Simulation summary

We ran PBEsol on the band of the Si-O stretch of OH bonded to Hf and Si (mixed with the torsion of OH bonded to Si; 2 modes per cell) at the reacting site before the step Hf-O-H* + Hf(NMe2)4 → Hf-O-Hf(NMe2)3* + HNMe2 (earlier: HfCl4 binds at O-H and loses Cl as HCl, then H2O replaces the grafted group's Cl with OH, releasing HCl (three times)) on hydroxylated (101) face of α-cristobalite SiO$_2$ with 4.9 OH nm⁻² present as single silanols (1.6 nm² cell) (remark: not checked against measurements) and found that its I$_{IR}$ per cell (E ⊥ surface) is 43 km/mol.